DFT (r2SCAN) run on IrO2 (iridium oxide) (#136), point defect Sn_Ir finished: q_Bader(Sn) = 2.61 e, Sn site moment, m(Sn) = 0 μB, relaxation volume = 4.4 Å3, nearest Sn–O separation = 2.01 Å
PBEsol on HSE06 geometries run on wurtzite zinc oxide, Ag_Zn-N_O complex, charge 0, spin 1, about C1 symmetry, nucleus: O with 3 Zn at 1.93 to 1.94 Å and 1 Ag at 2.25 Å, 3.44 Å from the atom with the most spin (remark: the ground state is unsure) finished: a_iso(¹⁷O) = -6.06 MHz, anisotropic part b of the ¹⁷O hyperfine interaction (A∥ = a_iso + 2b) = -4.70 MHz, ¹⁷O quadrupolar coupling constant C_Q = 1.06 MHz, Voronoi atomic spin population ρ = 0.070 electrons
PBE0-D3(BJ)//ωB97X-D3(BJ) run on gas-phase dissociative electron attachment e⁻ + Pt(MeCp)Me2(NH2) → PtMe2(NH2)⁻ + MeCp (remark: not checked against measurements) finished: thermochemical threshold at 0 K = 0.58 eV
r²SCAN ΔSCF on r²SCAN+rVV10 geometries run on bare Pt(111), surface Pt atom (bonded to 9 Pt, and to O of the adsorbate; 0.1 Å above the adsorbate-free surface's top heavy atom) beside intact adsorbed HCOOH, coverage 0.94 per nm² finished: E_B(Pt 4f7/2) (E_F = 0, calibrated to one experimental line) = 71.06 eV, binding energy offset of the platinum 4f7/2 photoemission peak from the substrate's own peak = 0.00 eV, Pt 4f7/2 core-level shift excluding final-state screening, relative to the same line of the substrate = 0.01 eV, ΔBE_final(Pt 4f7/2) vs. substrate peak = -0.01 eV
r²SCAN+rVV10 run on amorphous SiO2 with 4.1 OH/nm², band of the antisymmetric N-C stretch of CH3 bonded to N (mixed with the rock of CH3 bonded to N; one mode per cell) at the reacting site before the step O-H* + (O)2Hf(C5H5)(NMe2)* → (O)3Hf(C5H5)* + HNMe2 (earlier: HfCp(NMe2)3 binds at O-H and loses NMe2 as HNMe2, then the grafted group loses NMe2 as HNMe2 to another O-H), 1.5 nm² cell (remark: such values missed their lab check in r2SCAN+rVV10; one small patch, and a learned potential made the glass) finished: harm. freq. = 1158 cm⁻¹, harmonic wavenumber after deuteration (H → D) = 1150 cm⁻¹
LDA on r²SCAN+rVV10 geometries run on isolated slab with 6 metal-atom layers built from bulk P42/nmc Hf0.5Zr0.5O2 in the (001) orientation, indexed on a 3.6 × 3.6 × 5.2 Å cell, Hf and Zr in alternate planes, with 1 × (O added as a peroxide) on each face per 26 Å² cell (remark: not checked against measurements; it may have no barrier to the lower form; only metastable) finished: E_surf (mean of both faces, relative to the crystal and free O2 at 0 K) = 1.44 J/m², ΔE vs. bulk m-phase (P21/c) and free O2 at 0 K = 468.3 meV per cation, absolute difference in E_vac between the top and bottom surfaces = 0.00 eV
ωB97X-D3(BJ) run on gas-phase protolysis MoH2(EtCp)2 + N2H4 → MoH2(NH2NH)(EtCp) + EtCpH, EtCpH: 1-ethylcyclopentadiene finished: distance between the Mo and C atoms of the reacting bond in the first reactant = 2.22 Å, first-reactant Mayer bond order for the Mo–C bond that undergoes reaction = 2.37, Mo Hirshfeld charge (first reactant) = 0.35 e, H–N bond length (reacting bond, second reactant) = 1.02 Å, Mayer bond index for the H-N bond that reacts in the second reactant = 0.99
optB88-vdW//rev-vdW-DF2 run on the reaction N2H4* → 2 NH2* on Ir(211) precovered with 1.8 CH2CHCH2 per nm², 1.09 nm² cell (remark: the same calculation in rev-vdW-DF2 missed its lab check on clean surfaces' barriers; any barrier to entering the layer is left out) finished: transition-state energy relative to the gas-phase reactant = -1.34 eV
binary-encounter-Bethe (BEB) theory on G0W0 levels//ωB97X-D3(BJ) run on gaseous CH3I, name: iodomethane (remark: not checked against measurements) finished: peak position of the electron-impact ionization cross section = 59 eV
HSE06 on r²SCAN geometries run on amorphous indium-zinc oxide (1:2 In:Zn), O atom (bonded to 4 In at 2.13 to 2.53 Å), defect-free, quenched sample 3 (remark: such values missed their lab check; a learned potential made the glass) finished: ¹⁷O C_Q = 2.51 MHz
PBEsol ΔSCF on r²SCAN+rVV10 geometries run on bare Si0.5Ge0.5(100), with buckled dimers (p(2×2)), O atom (bonded to 2 Si of the surface) of adsorbed atomic O, coverage 0.82 per nm² (remark: not checked against measurements; one random arrangement of the alloy; a bond of the surface opens) finished: O 1s core-level shift with respect to O bound to 2 H atoms in gaseous H2O = -3.81 eV
RPBE ΔSCF on r²SCAN+rVV10 geometries run on bare NiAl(110), C atom (bonded to 3 H and C; 4.0 Å above the adsorbate-free surface's top heavy atom) of intact adsorbed iPrOH, coverage 1.08 per nm² (remark: not checked against measurements; the hole is probably overscreened in this small cell; a charge-transfer final state, so the main line may lie higher) finished: core-level C 1s binding-energy shift (relative to C bonded to 3 H and C in gaseous iPrOH, a mean over 2 such atoms, after adding the adsorbate-free surface's work function) = -0.01 eV
r²SCAN+rVV10 run on amorphous Si3N4 with NH2 and NH surface densities of 4.3 and 4.3 nm⁻², etch step (*N)2SiF2 + HF(g) → (*N)SiF3 + *NH (HF breaking the Si-N back bond; once the site has reacted with 1 HF), at the Si that starts bonded to F at 1.59, F at 1.60, N at 1.72 and N at 1.73 Å, whose 1.72 Å bond breaks, 1.16 nm² cell (remark: one patch of a glass that a learned potential made; one site of one small amorphous model; the surface is metastable, as it has a lower form) finished: vibrational zero-point correction to ΔE‡ with respect to the pre-reaction adsorption complex = -0.06 eV, change in zero-point energy from the separated reactants to the transition state = 0.00 eV, ΔZPE for reactant adsorption = 0.07 eV
HSE06-D3(BJ)//r²SCAN+rVV10 with a ωB97M-V cluster correction run on otherwise hydrogen-terminated Ge(001) 2x1 surface, reaction SiCl3* + H* → SiCl2* + HCl(g) (elimination from an adsorbed fragment; the group's Cl leaves with the other site's H, and its Si atom bonds to that site) at neighbouring atoms of two dimers in one row (Ge-SiCl3 and Ge-H), 2.56 nm² cell (remark: not checked against measurements) finished: barrier height = 3.27 eV, barrier for the back reaction of the adsorbed products = 1.49 eV
rev-vdW-DF2 run on bare Mo(110) surface, band of the up-and-down vibration of H bonded to three Mo (mixed with the in-plane vibration of H bonded to three Mo; the higher in wavenumber of 2 such; one mode per cell) at the reacting site after the step SiH3* → SiH2* + H* (earlier: SiH4 dissociates at its bond to H), 1.1 nm² cell (remark: not checked against measurements; the product may have lower forms) finished: infrared intensity per cell for polarization perpendicular to the surface = 0.2 km/mol
r²SCAN with half a core hole run on amorphous InGaZnO_x (In/Ga/Zn molar ratio 1/2/1), O atom (neighbours Ga at 1.81 Å (which has 4 O), Zn at 1.95 Å (4 O), In at 2.19 Å (6 O)), defect-free, quenched sample 7, 1 eV broadening, energy scale calibrated to ZnO's measured peak (remark: such values missed their lab check; a learned potential made the glass) finished: E_onset (O K-edge, σ = 0.25 Mb) = 532.11 eV, absorption-weighted mean photon energy ⟨E⟩ at the O K edge from 528 to 548 eV = 538.71 eV, energy position of peak 1 of 2 in the O K-edge X-ray absorption near-edge structure = 537.6 eV, O K-edge absorption peak energy (2nd of 2 peaks) = 544.6 eV